Simulation summary

HSE06 ΔSCF run on epitaxial Al0.25Ga0.75N on GaN(0001) with no misfit strain relaxation, Ga atom (bonded to 4 N at 1.89 to 2.32 Å and 1 H at 1.94 Å; bonded to the added H; 6.0 Å into the Al0.25Ga0.75N from the interface at the Ga face (0001) of GaN) at interstitial H (charge +1; 4.9 Å into the Al0.25Ga0.75N from the interface at the N face (000-1) of GaN) in a stack (remark: atoms' shifts narrowly missed their lab check; one small model of the interface; the alloy is an ordered stand-in) finished: EB(Ga 2p, with defect) − EB(Ga 2p, same atom without defect) = 1.12 eV
rev-vdW-DF2 run on cyclo[C(CCH)CCHCHCH]* → cyclo[C(CC)CCHCHCH]* + H* on Al/Ni-terminated NiAl(110) finished: r(C···H) of the scissile bond in the transition structure = 1.60 Å, absolute value of the transition-state imaginary frequency, frozen slab = 845 cm-1, net adsorbate charge at the transition state from Bader analysis = -2.17 e, change in forward activation energy on including zero-point energy = -0.13 eV